With PBEsol, we obtain for a (100)-oriented surface of Ga2InN3 (Cmc2_1) (14.9 Å thick) a calculated electronic band gap of 1.15 eV.
With PBE, we obtain for In2PSb (R3m) a unit cell dimension a of 4.435 angstrom, a cell length c of 21.84 angstrom, a density of 5.118 g/cm3, a mean nearest-neighbor separation of 2.651 angstrom and a minimum interatomic distance of 2.575 angstrom.
Calculations on a neutral Te interstitial in W2Se3Te (P-3m1) (36-atom cell, from the pure elements) with r2SCAN+rVV10 (remark: doubtful: it includes the strain energy of another functional's geometry) yield a defect formation enthalpy ΔH_f of 1.93 eV.
With PBE, we obtain for V2CrTa3C6 (P-6) a density of 9.684 g/cm3, a mean nearest-neighbor separation of 2.041 angstrom, a unit cell dimension a of 5.130 angstrom, a cell length c of 5.785 angstrom, an average bond length from V to its 3 closest atoms of 2.081 angstrom and an average bond length from Cr to its 3 closest atoms of 1.907 angstrom.
With PBEsol, we obtain for a neutral vacant O site (VO) in magnesite (magnesium carbonate) (R-3c) (30-atom cell, μ_i = μ_i(pure element)) a defect formation enthalpy ΔH_f of 5.22 eV.
Calculations on the (001) surface of AlTaO4 (C2/m) (18.5 Å film) with PBEsol yield an ionization potential (IP) of 6.90 eV.
Calculations on a neutral vacant Ti site (VTi) (next to 2 C and 4 N) in CN5Ti6 (P-1) (24-atom cell, μ_i = μ_i(pure element)) with PET-OMat-S (machine-learned potential) yield a defect formation enthalpy ΔH_f of 4.42 eV.
Calculations on Bi at the Se position (BiSe) (next to 3 Mo) in MoSe4Ta (P-6m2) (1-in-16 replacement) with PBE (remark: doubtful) yield a mean density of states in a window of roughly ±0.4 eV centred on E_F of 0.507 states/eV per atom.